Simulation summary

Al₂InGa₃Sb₆ (space group P31m, trigonal); PBEsol; mixing energy relative to InGaSb₂ and AlGaSb₂ in the P3m1 structure -2.675 meV atom⁻¹